Computed values

compound; symmetry; case; functional; remark; result
monoclinic ordered Si0.5Ge0.25Sn0.25; Cm; -1.5% uniaxial strain along [010]; DFT (r2SCAN); doubtful: the gap is so narrow that the bands may be crossed or inverted; calculated energy gap 0.1 eV
tetragonal Sc2Zn; I4/mmm; -; OFR2; -; formation energy -0.2 eV atom⁻¹
tetragonal BaPt2As; I-42d; -1% uniaxial strain along [110]; PET-OMat-S (machine-learned potential); -; "strain-induced change in total energy 0.200 meV per atom; tension-positive uniaxial stress -0.222 GPa"
rhombohedral In2Al2P3As; R3m; -1% uniaxial strain along [0001]; DFT (PBEsol); -; lowest optical phonon frequency at Γ (imaginary shown as negative) 40.60 cm⁻¹
BaAgO2; P4/mmm; -; r2SCAN+D4; -; formation energy -1.7 eV atom⁻¹
orthorhombic SeO2; Aea2; -; HSE06+D3(BJ); -; lowest optical phonon frequency at Γ (imaginary shown as negative) -30.79 cm⁻¹
1T-TaS2; P-3m1; -1.2% biaxial strain in the (0001) plane; TM; -; "density of states within about 0.2 eV of the Fermi energy 0.471 states/eV per atom; ⟨v_F⟩ 5.507 10⁵ m/s"
rhombohedral LuAgSSe; R-3m; +3% biaxial strain in the (11-20) plane; DFT (r2SCAN); -; calculated E_g^dir 1.720 eV
LiYSeTe; R3m; -; DFT (PBEsol); -; calculated energy gap 0.9 eV
cubic PbWO3; Pm-3m; -; hybrid DFT (HSE06); without LO-TO splitting; highest optical phonon frequency at Γ 579 cm⁻¹
half-Heusler TiPtGe; F-43m; -; MS2; -; calculated E_g^dir 1.967 eV
cubic PdCuSc2; Fm-3m; on the lattice of PdCuAl2; DFT (r2SCAN); without LO-TO splitting; highest optical phonon frequency at Γ 329 cm⁻¹